compound & symmetry & functional & remark & r2SCAN adsorption energy of Cl relative to that of OH [eV] \\
\hline
LiMg2 & I4/mmm & r2SCAN & −0.35 eV and −0.37 eV on other faces & -0.923 \\